1. low-cristobalite SiO2(101) carrying 4.9 single silanol (≡Si–OH) sites per nm², etch step (*O)3SiH + HF(g) + H2O(g) → (*O)3SiF + H2(g) + H2O(g) (HF replacing H, with H2O as the proton's relay), 1.63 nm² cell: RPBE//r2SCAN+rVV10 (remark: not checked against measurements) co-adsorption energy of both molecules before reaction (negative if bound) -0.80 eV, reaction energy (from the separated reactants to the separated products) -1.23 eV, reaction energy (from the separated reactants to the adsorbed products, before desorption) -1.55 eV, desorption energy of both gaseous products 0.33 eV
2. pristine TiN(100), bis(tert-butylimido)bis(dimethylamido)molybdenum adsorbed on a full inhibitor layer of pyridine (bound by pyridine → C5H4N* + ½ H2; 4.5 per nm²), 1.78 nm² cell: transition-state theory on optB88-vdW//r2SCAN+rVV10 (remark: not checked against measurements; with estimated vibrations) log10 of the rate constant of molecular desorption in s⁻¹ (150 °C) 9.6, log10 of the rate constant of molecular desorption in s⁻¹ (250 °C) 11.5, log10 of the rate constant of molecular desorption in s⁻¹ (350 °C) 12.8
3. amorphous-phase InGaZnO4, Ga atom (bonded to 5 O; to 4 O without the defect; 2.45 Å from the defect) at interstitial H (charge -1; as a hydroxyl; nearest metals Ga at 2.4 Å, Ga at 2.4 Å, Zn at 2.6 Å, Zn at 3.1 Å and Zn at 3.1 Å): LAK on r2SCAN geometries (remark: such values missed their lab check; a learned potential made the glass; metals trap two of the electrons, and in HSE06 such forms are almost never as stable as charge +1; includes a lasting rearrangement of the glass) quadrupole coupling C_Q of ⁷¹Ga 21.2 MHz
4. bare Si(100) in the p(2×2) buckled-dimer reconstruction, surface Si atom (bonded to 3 Si, and to S of the adsorbate; 0.3 Å below the adsorbate-free surface's top heavy atom) beside reacted SF4 (split into FS (on Si) and 3 × F (on Si)), coverage 0.85 per nm²: r2SCAN+rVV10 (remark: other products may be lower) shortest bond length Si-Si 2.35 Å, longest bond length Si-Si 2.42 Å, bond length Si-S (to the adsorbate) 2.13 Å
5. bixbyite In2O3, Be on the In site (Be_In), C2-symmetric In site, charge -1, Be relaxed off the site, no free-carrier scattering, 1e20 defects/cm³: r2SCAN + T-matrix and Boltzmann transport (remark: this method missed its lab check on dopants that give free carriers; the defect's scattering is probably a little low) lattice thermal conductivity at 300 K (with only the defect's force-constant change) 10.8 W/(m K)
6. SiH2Cl(ads) → SiHCl(ads) + H(ads) on Si-terminated Mo3Si(110): harmonic transition-state theory on rev-vdW-DF2 (remark: this method missed its lab check on barriers) log10 of the forward rate constant in s⁻¹ (200 °C) 12.1, log10 of the forward rate constant in s⁻¹ (300 °C) 12.3, log10 of the forward rate constant in s⁻¹ (400 °C) 12.5, log10 of the backward rate constant in s⁻¹ (300 °C, per site at unit coverages) 13.1
7. reaction Ir(C2H4)2(Cp)* → Ir(C2H4)2* + (Cp)* on Al/Ir-terminated IrAl(110): rev-vdW-DF2 (remark: this method missed its lab check; the path may rise further; a lower path, on which other bonds change too, may exist; only an estimate, as no saddle converged) activation barrier from the adsorbed reactant 1.47 eV, energy of the transition state relative to the gas-phase reactant 0.81 eV
8. amorphous Al2O3 surface with an OH density of 7.2 nm⁻², reaction O-H* + Mo(NtBu)2(NMe2)2 → O-Mo(NtBu)2(NMe2)* + HNMe2 (Mo(NtBu)2(NMe2)2 = bis(tert-butylimido)bis(dimethylamido)molybdenum) at a full inhibitor layer of bis(dimethylamino)dimethylsilane (bound by SiMe2(NMe2)2 + H* → SiC4H12N* + C2H7N; 1.8 per nm²), 1.11 nm² cell: r2SCAN+rVV10 (remark: not checked against measurements; an unconfirmed saddle; one patch of a glass that a learned potential made; the slab has a lower form) transition-state energy (relative to the separated reactants) 0.53 eV, shift of the transition-state energy by the inhibitor (inhibited less uninhibited surface, each at its best site) 1.71 eV
9. gaseous Re(O)H, name: hydridooxorhenium: PBE0-D3(BJ)//ωB97X-D3(BJ) (remark: a ground state's spin is unsure) electronic energy of the quintet relative to the triplet -0.09 eV
10. amorphous oxide with a metal composition of In:Ga:Zn = 1:1:4, Ga atom (neighbours O at 1.84, 1.84 and 1.84 Å; H at 1.65 Å; nearest metal Zn at 3.09 Å; 1.65 Å from the defect) at an O vacancy holding one H (charge -1; as H on metal; the missing O was bonded to 2 Ga and 1 Zn; nearest metals Ga at 1.8 Å, Zn at 1.9 Å, Ga at 2.7 Å, Ga at 3.1 Å and Ga at 3.4 Å): r²SCAN (remark: not checked against measurements; a learned potential made the glass; it may ionize in a larger cell; metals trap two of the electrons, and in HSE06 such forms are almost never as stable as charge +1; without the cell's charged background, about 0.2 eV higher per unit of positive charge; with the core hole its sign may differ) initial-state Ga 1s binding-energy shift (relative to its element's mean in the defect-free film) 0.04 eV, initial-state Ga 1s binding-energy shift (relative to the same atom without the defect) 0.31 eV
11. one Sr atom on free-standing pristine monolayer 1T-HfSe2, at the transition state for passing through: r2SCAN+rVV10 distance from the sheet's mid-plane 0.28 Å, Bader charge of Sr 1.36 e, shortest Sr-Se distance 2.87 Å, shortest Sr-Hf distance 2.93 Å, deformation energy of the sheet 4.94 eV
12. amorphous oxide with a metal composition of In:Ga:Zn = 3:2:1, Ga atom (bonded to 5 O; 2.80 Å from the defect) at interstitial H (charge -1; as a hydroxyl; nearest metals Zn at 2.3 Å, Ga at 2.5 Å, In at 2.7 Å, In at 2.7 Å and In at 2.7 Å): HSE06 on r2SCAN geometries (remark: such values missed their lab check; a learned potential made the glass; it may ionize in a larger cell; metals trap two of the electrons, and in HSE06 such forms are almost never as stable as charge +1; includes a lasting rearrangement of the glass) quadrupole coupling C_Q of ⁷¹Ga 16.7 MHz
13. amorphous ternary oxide containing gallium and zinc in a mole ratio of 1 to 5, O atom (bonded to 4 Zn; 3.84 Å from the defect) at an O vacancy (charge +2; the missing O was bonded to 4 Zn; nearest metals Zn at 2.1 Å, Zn at 2.3 Å, Zn at 2.3 Å, Zn at 2.4 Å and Zn at 2.9 Å): LAK on r2SCAN geometries (remark: such values missed their lab check; a learned potential made the glass) quadrupole coupling C_Q of ¹⁷O 1.44 MHz
14. gas-phase dissociative ionization e⁻ + Ru(Me-amd) → Ru + Me-amd⁺ (rearranged) + 2 e⁻, Me-amd: N,N'-dimethylacetamidinato: r2SCAN-D4//ωB97X-D3(BJ) (remark: not checked against measurements; a ground state's spin is unsure; an atom's spin-orbit lowering may be too small) thermochemical threshold energy at 0 K 10.96 eV
15. tetragonal Mo2N (space group I41/amd, No. 141), Al diffusion via vacancies, on Mo's site, paired with a vacancy of Mo: optB86b-vdW on r2SCAN geometries (remark: not checked against measurements; the host's order may not be its lowest; the perfect host can distort, which makes this less sure; activation energies built on it missed their lab check) migration barrier (along [010]) 2.69 eV, upper bound on the migration barrier (in all three dimensions) 2.69 eV, top of the highest hop in which the guest moves (above the lowest guest-vacancy pair) 0.69 eV
16. non-defect O atom near the interface of a-InGaZnO4 with an a-HfO2 overlayer, 0.0 Å into the amorphous HfO2 from interface 1, total charge +1, reaction: O-H → H on another O, sought towards the channel's middle: r²SCAN (remark: one path at one site in one model; may include a change elsewhere in the stack; not checked against measurements) forward barrier 0.32 eV, reverse barrier 0.28 eV, reaction energy (final less initial state) 0.04 eV
17. Si(CH3)2(CHCH2)* fragmentation step giving Si(CH3)2* + CH2CH* on a θ-CuAl2(001) slab terminated by Al: optB88-vdW//rev-vdW-DF2 (remark: not checked against measurements) reaction energy (each species adsorbed separately) -0.24 eV
18. orthorhombic TiSi2 (space group Fddd, No. 70), stoichiometric crystal, with a the shortest axis and c the longest: r2SCAN + transition-state theory with r2SCAN vibrations (remark: this method missed its lab check on diffusion in compounds; leaves out a mechanism that could be faster; a lower path may exist) Arrhenius activation energy at 300 °C of the net-transport (not tracer) diffusivity of Si (along a) 2.38 eV, log10 of the net-transport (not tracer) diffusivity of Si in cm²/s at 100 °C (along a) -33.3, log10 of the net-transport (not tracer) diffusivity of Si in cm²/s at 300 °C (along a) -22.2, log10 of the net-transport (not tracer) diffusivity of Si in cm²/s at 400 °C (along a) -19.0, prefactor of the net-transport (not tracer) diffusivity of Si (along a) 0.06 cm²/s, activation volume of the net-transport (not tracer) diffusivity of Si (along a) 0.38 atomic volumes
19. amorphous ternary oxide containing indium and gallium in a mole ratio of 2 to 1, Ga atom (neighbours O at 1.84, 1.85, 1.90 and 2.00 Å; nearest metal In at 3.03 Å; 1.97 Å from the defect) at an O vacancy (charge +1; the missing O was bonded to 1 In and 2 Ga; nearest metals Ga at 2.0 Å, In at 2.1 Å, Ga at 2.6 Å, Ga at 2.9 Å and In at 3.6 Å): r²SCAN (remark: not checked against measurements; a learned potential made the glass; the structure isn't a minimum in HSE06; it may ionize in a larger cell; this method's Ga and In couplings were 30 to 70% too small in two measured radicals; the isotropic part lacks core polarization; this form is never the stable one in HSE06) isotropic ⁶⁹Ga hyperfine coupling 531 MHz, principal ⁶⁹Ga hyperfine value (smallest in size) 511 MHz, principal ⁶⁹Ga hyperfine value (middle in size) 516 MHz, principal ⁶⁹Ga hyperfine value (largest in size) 566 MHz
20. HfCp(NMe2)3 adsorbed on amorphous Si3N4 with 4.3 NH2 and 4.3 NH per nm², coverage 0.86 per nm², intact: RPBE-D3//r2SCAN+rVV10 (remark: not checked against measurements; one small patch, and a learned potential made the glass; the surface is metastable, as it has a lower form) adsorption energy (negative if bound) -1.01 eV
21. gas-phase dissociation ZnMeF → ZnF + CH3: ωB97M-V//ωB97X-D3(BJ) (remark: not checked against measurements) bond dissociation energy at 0 K 3.28 eV
22. single Pb atom on free-standing ML h-BN with an B-rich 5-7 tilt grain boundary (B-B bonds, misorientation 21.8°), where it lands from above, in a periodic sheet of 96 atoms: HSE06+rVV10 on r2SCAN+rVV10 geometries (remark: the cell has a second, opposite boundary) highest filled level relative to the vacuum (on the atom's side) -4.08 eV, lowest empty level relative to the vacuum (on the atom's side) -2.54 eV
23. amorphous ternary oxide containing indium and zinc in a mole ratio of 1 to 1, Zn atom (bonded to 4 O; 3.69 Å from the defect) at an O vacancy holding one H (charge -1; as H on metal; the missing O was bonded to 2 In and 1 Zn; nearest metals In at 1.6 Å, In at 1.8 Å, Zn at 2.3 Å, In at 3.2 Å and In at 3.3 Å): LAK on r2SCAN geometries (remark: such values missed their lab check; a learned potential made the glass; the structure isn't a minimum in HSE06; it may ionize in a larger cell; metals trap two of the electrons, and in HSE06 such forms are almost never as stable as charge +1) quadrupole coupling C_Q of ⁶⁷Zn -20.5 MHz
24. beta-Ga2O3 (space group C2/m), C on O's site next to C on O's site, charge +2, at a 3-fold site of O, C1 symmetry, local vibrational mode: the only one, mainly a stretch of C-C: RPBE at r2SCAN's lattice (remark: its lab check passed, but had no case like this) harmonic wavenumber 1871 cm-1
25. first transition state in the aqueous oxidation of the Si-Ge bond of Si(GeH3)(OH)2-GeH3 (a cluster model of SiGe) by H2O2 with H3O⁺, 3 further explicit waters, etchant at 1 mol/L, its parts already together, multistep oxidation; at this point: Si-O forms and 2 H transfers: B3LYP-D4/C-PCM Si-Ge distance (bond to the leaving group) 2.399 Å, magnitude of the imaginary frequency 231 cm-1, Si-O distance (forming bond) 2.283 Å, angle between the forming bond and the bond to the leaving group 83 degrees
26. tetragonal Ta2B (space group I4/mcm, No. 140), r2SCAN structure: HSE (remark: the lattice has imaginary phonons at 295 K in one or more functionals) product ρλ of resistivity and mean free path (constant mean free path, along a) 19.4 ×10⁻¹⁶ Ω m², product ρλ of resistivity and mean free path (constant mean free path, along c) 7.21 ×10⁻¹⁶ Ω m², product ρλ of resistivity and mean free path (constant mean free path, from the conductivity's mean over directions) 12.4 ×10⁻¹⁶ Ω m²
27. reaction Co(CH3)Cl* + H* → CoCl* + CH4* on the Al/Co-terminated CoAl(110) surface: harmonic transition-state theory on r2SCAN+rVV10//rev-vdW-DF2 (remark: the same calculation in rev-vdW-DF2 missed its lab check on barriers; the energy of spin polarization is rev-vdW-DF2's; the program warned about an electronic state; the saddle is only one stage's, and another may be higher; DFT didn't follow the whole path; the slab's lower magnetic state isn't used) log10 of the backward rate constant in s⁻¹ (300 °C, per site at unit coverages) 6.9
28. amorphous oxide with a metal composition of In:Ga:Zn = 4:1:1, O atom (bonded to 3 In and 1 Ga at 2.07 to 2.20 Å), defect-free, quenched sample 2: LAK on r2SCAN geometries (remark: such values missed their lab check; a learned potential made the glass) quadrupole coupling C_Q of ¹⁷O 2.10 MHz
29. an extra Cu atom in amorphous SiO2 of low density, mean over cells' lowest sites: r2SCAN+rVV10 on r2SCAN geometries (remark: not checked against measurements; the glass is a bond-switching model) transition level above valence band (+2/+1) 0.04 eV, transition level above valence band (+1/-1) 4.41 eV
30. gaseous NiOF, name: fluorooxonickel: B2GP-PLYP-D3(BJ)//ωB97X-D3(BJ) (remark: not checked against measurements) vertical electron affinity 2.64 eV, adiabatic electron affinity 2.64 eV, anion vertical detachment energy 3.54 eV
31. a parallel bilayer of H-MoTe2 in AbA BcB stacking, under a vertical pressure of 4 GPa, sites lettered from the bottom, anions in capitals: rev-vdW-DF2 with spin-orbit coupling (remark: not checked against measurements) valence band maximum relative to the vacuum above (at Γ) -4.695 eV, share of the valence band maximum on layer 1 from the bottom 47 %, share of the valence band maximum on layer 2 from the bottom 53 %, conduction band minimum relative to the vacuum above (at K) -4.106 eV, share of the conduction band minimum on layer 1 from the bottom 100 %, share of the conduction band minimum on layer 2 from the bottom 0.00 %
32. CH3CH(CH3)OH_ads on ruthenium (0001): optB88-vdW//rev-vdW-DF2 (remark: the same calculation in rev-vdW-DF2 missed its lab check on binding energies) harmonic free energy of adsorption at 10 Pa (200 °C) 0.26 eV, harmonic free energy of adsorption at 10 Pa (300 °C) 0.50 eV, harmonic free energy of adsorption at 10 Pa (400 °C) 0.75 eV